Computed values

r²SCAN run on amorphous In-Ga-Zn-O (In:Ga:Zn = 2:1:3), O atom (bonded to 3 In; 2.67 Å from the defect) at interstitial H (charge -1; as H on metal; nearest metals In at 1.9 Å, In at 2.0 Å, In at 3.0 Å, Zn at 3.5 Å and Zn at 3.6 Å) (remark: such values missed their lab check; a learned potential made the glass; usually not the lowest form at this charge; includes a lasting rearrangement of the glass) finished: electric quadrupole coupling constant C_Q of the O-17 nucleus = 5.30 MHz, quadrupolar asymmetry parameter ηQ = 0.20
optB88-vdW on rev-vdW-DF2 geometries run on clean tantalum (110) surface, ordered monolayer of the amine C12H27N (R-NH2 → RNH2*, R = dodecyl), 3.72 × 10¹⁴ molecules/cm², 2 per cell (remark: not checked against measurements) finished: energy of reaction per attached molecule starting from the unfunctionalised substrate and the gas (negative if downhill) = -2.38 eV
HSE06 ΔSCF run on amorphous Al₂O₃ with an amorphous ZrO₂ overlayer, O atom (bonded to 4 Zr at 2.11 to 2.36 Å; 2.2 Å from the defect's centre; 5.9 Å into the amorphous ZrO2 from the interface) at an O vacancy (charge +1; spin moment 1 μB; 5.6 Å into the amorphous ZrO2 from the interface) in a stack (remark: atoms' shifts narrowly missed their lab check; one small model of the interface; the mean of any spin-split line; includes a wider rearrangement of the stack) finished: O 1s chemical shift relative to the same atom in the absence of the defect = 0.10 eV
PBEsol ΔSCF on r²SCAN+rVV10 geometries run on amorphous SiO2 with 4.1 F per nm², C atom (bonded to 3 H and N; one of 2 alike) of intact adsorbed HNMe2, coverage 0.69 per nm² (remark: its lab check passed, but had no case like this; one small patch, and a learned potential made the glass; the surface is metastable, as it has a lower form) finished: EB(C 1s) (adsorbate-free surface E_vac = 0, calibrated to one experimental line) = 292.28 eV
ωB97M-V//r²SCAN+rVV10 run on adsorbed C₂H₆ on hydroxylated bixbyite-type In₂O₃(111), 3.4 bridging OH/nm², undissociated, 0.56 molecules/nm² (remark: not checked against measurements) finished: adsorption energy, defined as E(adsorbate/surface) − E(surface) − E(free adsorbate) = -0.40 eV
ωB97X-D3(BJ) run on gas-phase ligand exchange Sb(N(CH3)2)3 + Zn(C2H5)2 → Sb(N(CH3)2)2(C2H5) + Zn(N(CH3)2)(C2H5) finished: activation entropy ΔS‡ at 298 K and 1 bar for the singlet pathway from isolated reactants = -222.7 J/(mol K), ZPE contribution to ΔH‡ relative to the separated reactants on the singlet surface = 6.2 kJ mol⁻¹
r²SCAN run on Ni substituted on the Co sublattice at the Si-terminated CoSi₂(111) ‖ β-Si₃N₄(0001) coincidence interface, Γ = 1/0.49 atoms/nm², 4:1 interface supercell, twisted by 0°, Si₃N₄ lattice strained -1.2% and -1.2% (remark: this method missed its lab check; an idealized interface, with no sites tried inside the Si3N4; depends on the coverage, as the cell is narrow; the fracture surfaces are metastable) finished: change in ideal work of separation per segregant atom, Rice-Wang thermodynamic model, segregant on the CoSi₂ fracture surface (negative if embrittling) = -0.02 eV, solute effect on work of separation, ΔW_sep per unit area, solute on the CoSi₂ cleavage surface = -0.01 J/m2
r²SCAN ΔSCF run on amorphous In-Ga-Zn-O (In:Ga:Zn = 3:2:1), metal with a share of the trapped electrons at an O vacancy (charge 0) (remark: not checked against measurements; a learned potential made the glass; some sites aren't minima in HSE06; some sites include a lasting rearrangement of the glass) finished: Ga 2p ⟨ΔEb⟩ over 19 Ga sites (zero at the mean Ga binding energy of the film without defects) = -0.47 eV, lowest Ga 2p chemical shift from the mean gallium binding energy in the defect-free film (19 sites where the atom is gallium) = -0.77 eV, Eb(Ga 2p, highest of 19 Ga sites) − Eb(Ga 2p, defect-free film mean) = -0.01 eV, 1-sigma scatter of the Ga 2p core-electron binding energy shift (ΔCEBE) across 19 sites where the atom concerned is gallium = 0.20 eV
RPBE on r²SCAN geometries run on TaB₂ (tantalum boride) (space group P6/mmm), Cr-on-Ta substitution (remark: not checked against measurements) finished: solution energy of Cr relative to bulk Cr and bulk Ta = 0.80 eV
HSE06 run on Si₂N₂O (space group Cmc2₁), complex of an O-on-N antisite defect and a N-on-O antisite defect, charge +1, spin 1/2, about C1 symmetry, nucleus: N with 3 Si at 1.69 to 1.74 Å, 2.78 Å from the atom with the most spin finished: ¹⁴N Fermi contact hyperfine constant = 1.23 MHz, nitrogen-14 anisotropic hyperfine parameter (A∥ − a)/2 = 1.89 MHz, CQ(¹⁴N) = -2.07 MHz, electric field gradient asymmetry parameter = 0.17, integrated spin magnetization in the atom's Voronoi volume = 0.029 electrons, s-orbital spin population in the atom's PAW sphere = 0.001 electrons
r²SCAN on HSE06 geometries run on cassiterite (SnO₂), complex of a Sb-on-Sn substitution and a Ga-on-Sn substitution, charge +1, spin 1/2, about Cs symmetry, nucleus: Ga with 6 O at 1.96 to 2.16 Å, part of the defect, 2.16 Å from the atom with the most spin finished: nuclear quadrupole coupling constant (NQCC) of gallium-69 = 19.3 MHz, integrated spin magnetization in the atom's Voronoi volume = -0.008 electrons
r²SCAN+rVV10 run on a shorted capacitor of monoclinic (P21/c) ZrO2 (001) between O-ended RuO2(100) electrodes, 8 cation planes thick, clamped to the polar phase's lattice, twofold axis a along the polar phase's long axis, rutile RuO2 strained to fit the film, abrupt single-domain model (remark: not checked against measurements; an electrode reconstructed) finished: Pz(mid-film structure) − Pz(cubic fluorite) at zero field = 0.0 μC/cm², displacement field D in the middle of the film = 0.0 μC/cm², relative change in out-of-plane lattice spacing from bulk to film center at the same in-plane lattice = 0.4 %
RPBE run on Zn5 cluster on Cu(100), no chemical reaction with the support (remark: the same calculation in r2SCAN+rVV10 missed its lab check; a larger cell may hold a lower, longer shape) finished: E(heaped or upright) − E(flat-lying) = 0.49 eV
LAK ΔSCF on r²SCAN geometries run on amorphous In-Ga-Zn oxide (In:Ga:Zn = 10:1:1), In atom (neighbours O at 2.08, 2.12, 2.14, 2.17 and 2.26 Å; nearest metal Zn at 2.92 Å; 2.4 Å from the defect) at an O vacancy (charge +2; the missing O was bonded to 4 In; nearest metals In at 2.1 Å, In at 2.4 Å, In at 2.4 Å, In at 2.7 Å and In at 3.6 Å) (remark: not checked against measurements; a learned potential made the glass; without the cell's charged background, about 0.2 eV higher per unit of positive charge) finished: In 3d XPS binding energy shift vs. the mean over In atoms in the defect-free film = 0.20 eV
r²SCAN run on amorphous In-Ga oxide (In:Ga = 1:5), O atom (bonded to 3 Ga; to 2 Ga without the defect; 2.45 Å from the defect) at interstitial H (charge -1; as H on metal; nearest metals Ga at 1.6 Å, Ga at 2.3 Å, Ga at 2.4 Å, Ga at 2.9 Å and In at 3.2 Å) (remark: not checked against measurements; a learned potential made the glass; usually not the lowest form at this charge; without the cell's charged background, about 0.2 eV higher per unit of positive charge; with the core hole its sign may differ) finished: O 1s BE shift (initial state only) vs. mean O BE of the defect-free film = -0.58 eV, change in the atom's initial-state O 1s binding energy on introducing the defect = 0.21 eV
rev-vdW-DF2//r²SCAN+rVV10 run on otherwise clean GaN(10-10), reaction CH3* + H* → CH4(g) (recombinative desorption) at two bonded surface atoms (B-CH3 and N-H), 1.32 nm² cell (remark: not checked against measurements) finished: net reaction energy to the desorbed, separated products = 0.43 eV, ΔE(ads. products), pre-desorption reaction energy = 0.24 eV, energy needed to release the adsorbed product into the gas phase = 0.20 eV
HISS run on diamond (C), substitutional W, μ_tot(q = +2) = 0 μB, μ_tot(q = +1) = 1 μB (remark: such values missed their lab check) finished: photoluminescence linewidth at 0 K for recombination of a conduction-band electron with the defect in charge state +2 = 0.18 eV
LAK on r²SCAN geometries run on amorphous Ga2O3, Ga atom (bonded to 6 O at 1.87 to 2.07 Å), defect-free, quenched sample 6 (remark: such values missed their lab check; a learned potential made the glass) finished: gallium-71 quadrupolar coupling C_Q = -11.6 MHz
PBEsol on r²SCAN geometries run on Ni atom inserted into amorphous As₂Se₃, defect charge 0, energetically preferred site of each cell, arithmetic mean over cells (remark: not checked against measurements; a learned potential made the glass; the guest binds to a flaw of the glass in some cells) finished: solution energy with respect to elemental bulk Ni = -0.39 eV, solution energy relative to a free nickel atom = -5.85 eV
r²SCAN run on monolayer Ga₂SeTe₂ in the α-In₂Se₃ structure with atomic sequence Te–Ga–Se–Ga–Te from bottom to top, in a form with sixfold metals and the middle anion centred (AbCaB), on its own relaxed lattice (remark: not checked against measurements; the gap closes away from the polar form, so it's sensitive to the k-mesh; the polar form is unstable) finished: energy difference ΔE with respect to the polar phase = 673.56 meV per 5-atom cell
r²SCAN+rVV10 run on AlMe2(OiPr) adsorbed on Si(100)-(2×1), with one NH2 and one H on each dimer, and every NH2 on the same side of the row, coverage 0.85 per nm², intact finished: length of the shortest adsorbate-to-surface Al-N bond = 2.02 Å, shortest N-H···O hydrogen bond length, from surface H to acceptor O = 1.96 Å, maximum adsorption-induced Al–O bond length change = 0.066 Å, maximum adsorption-induced Al–C bond length change = 0.033 Å
r²SCAN with half a core hole run on amorphous In-Ga-Zn-O (In:Ga:Zn = 2:1:1), O atom (neighbours Ga at 1.85 Å (which has 4 O), Zn at 1.91 Å (4 O), In at 2.23 Å (5 O), In at 2.24 Å (6 O); 3.13 Å from the defect) at an O vacancy (charge +2; the missing O was bonded to 1 In and 2 Ga; nearest metals Ga at 1.7 Å, Ga at 2.2 Å, In at 2.3 Å, Zn at 3.1 Å and In at 3.3 Å), broadening of 1 eV, energy axis shifted so the ZnO peak matches experiment (remark: such values missed their lab check; a learned potential made the glass; includes a lasting rearrangement of the glass) finished: O K-edge onset energy (σ = 0.25 Mb) = 532.08 eV, O K-edge XAS intensity-weighted average energy (IWAE, 528–548 eV) = 539.18 eV, E_peak (O K-edge XAS, peak 1 of 6) = 534.2 eV, energy of the 2nd of 6 peaks in the O K-edge XANES = 536.1 eV, energy position of peak 3 of 6 in the O K-edge absorption spectrum = 538.1 eV, position of the 4th of 6 absorption peaks at the O K edge = 541.9 eV
r²SCAN on r²SCAN+rVV10 geometries run on β-Si₃N₄ (0001) surface without adsorbates, C atom (bonded to O and W; one of 3 alike) of intact adsorbed W(CO)6, surface concentration Γ = 0.67 nm⁻² (remark: the surface is metastable, as it has a lower form) finished: net Bader charge of the carbon atom in the ground state = 0.83 e, Bader charge on C in the core-hole state, including the charge of the hole = 0.25 e, increase in the adsorbate's Bader electron population with the core hole (an overestimate of the charge transfer) = 0.36
DD-r²SCAN run on ordered Hf₀.₅Zr₀.₅O₂ (space group Pc), complex of a missing O atom and a Si-on-Hf substitution, O position, neighbour shell 2 Hf + 1 Zr averaging 2.11 Å, spin moment 0 μB at q = 0, 1 μB at q = -1, metastable at q = -1 (remark: it has rearranged away from the named sites) finished: transition level ε(0/-) measured from the VBM = 5.47 eV, transition level ε(0/-) measured down from the CBM = 0.86 eV
LAK on r²SCAN geometries run on amorphous In-Zn oxide (In:Zn = 1:2), O atom (bonded to 2 In and 2 Zn at 1.99 to 2.16 Å) (the higher in coupling of 2 such), defect-free, quenched sample 3 (remark: such values missed their lab check; a learned potential made the glass) finished: electric quadrupole coupling constant C_Q of the O-17 nucleus = 2.23 MHz
DD-PBE0 on HSE06 geometries run on alpha-Al₂O₃, Ru-on-Al substitution, charge +2, spin 3/2, about C3 symmetry, nucleus: O with 1 Ru at 1.89 Å and 3 Al at 1.91 to 2.06 Å, 1.89 Å from the atom with the most spin, mean of 3 alike finished: ¹⁷O A_iso = -5.83 MHz, uniaxial hyperfine constant b of the oxygen-17 nucleus (A∥ = a + 2b) = 5.68 MHz, ¹⁷O NQCC = -3.81 MHz, integrated spin magnetization in the atom's Voronoi volume = 0.174 electrons
binary-encounter-Bethe (BEB) theory on G0W0 levels//ωB97X-D3(BJ) run on gaseous RhOF2, name: difluorooxorhodium (remark: not checked against measurements) finished: maximum total electron ionization cross section σ_max = 8.71 Å², electron energy at the ionization cross section maximum = 105 eV
PBE0-D3(BJ)/SMD//B3LYP-D4 with no outer waters and a literature proton hydration energy run on the aqueous equilibrium [Ta(C2H3O2)(OH)5]⁻ ⇌ [TaO(C2H3O2)(OH)4]²⁻ + H⁺, ligand, in any protonation state: acetate (remark: the same calculation in ωB97M-V/SMD missed its lab check; the method's mean absolute error on like measurements is 4.1 log units) finished: −log Ka at 25 °C = 11.6
optB86b-vdW on r²SCAN geometries run on intermetallic RhAl (space group Pm3̄m), vacancy-mediated migration of Na, substitutional on the Rh site, paired with V_Rh (remark: the same calculation in r2SCAN missed its lab check; an upper bound) finished: Q at fixed vacancy concentration = 3.20 eV
RPBE//r²SCAN+rVV10 run on bare hex-La₂O₃(0001), etch step HCl(g) → Cl (on 2 La) + H (on 1 O), with the surface's La-O formed (HCl splitting its H-Cl bond, starting over La and O), computational cell spanning 1.20 nm² in the surface plane (remark: not checked against measurements) finished: product energy minus the sum of the isolated reactant energies = -1.21 eV
r²SCAN ΔSCF on r²SCAN+rVV10 geometries run on (2×2)-O_hcp/Ru(0001) at θ_O = 0.25, C atom (in C12H9Co2O6; bonded to O and Co, and to O and Ru of the surface) of reacted dicobalt hexacarbonyl tert-butylacetylene (split into C12H9Co2O6 (on O and Ru) and H (on Ru)), surface concentration Γ = 0.57 nm⁻² (remark: not checked against measurements; other products may be lower) finished: core-level C 1s binding-energy shift (relative to C bonded to O and Co in gaseous CCTBA, a mean over 6 such atoms, after adding the adsorbate-free surface's work function) = -1.60 eV, initial-state part of the C 1s shift (relative to C bonded to O and Co in gaseous CCTBA, a mean over 6 such atoms, after adding the adsorbate-free surface's work function) = 1.05 eV, final-state (screening) part of the C 1s shift (relative to C bonded to O and Co in gaseous CCTBA, a mean over 6 such atoms, after adding the adsorbate-free surface's work function) = -2.65 eV
LDA on r²SCAN+rVV10 geometries run on shorted FeCAP made of (001)-oriented Pca21 ZrO₂ and Mo(110) electrodes, 8 cation planes thick, bcc Mo strained to fit the film, abrupt single-domain model, polarization counted from cubic fluorite, with 1/2 O removed for each outermost cation at its top interface, polarized toward the top interface (remark: not checked against measurements) finished: top-contact Schottky barrier for electrons minus that of the stoichiometric contact = -0.29 eV